DFT results

## rhombohedral Fe4Co in R-3m, (10-11) slab, slab thickness = 6.2 Å
PBE results
remark: doubtful
work function Φ: 4.41 eV

## monoclinic Mg2ZnO3 in C2/m, (001) slab, slab thickness = 5.7 Å
PBEsol results
calculated minimum direct band gap: 2.214 eV

## 3R-MoSSe, 2D sheet, 2 layers thick
PBE+D3(BJ) results
remark: doubtful
VBM depth below vacuum: 5.75 eV

## TaVN in P4/nmm, neutral V-on-Ta antisite, 24-atom cell, from the pure elements
PBEsol results
formation energy E_f: 0.37 eV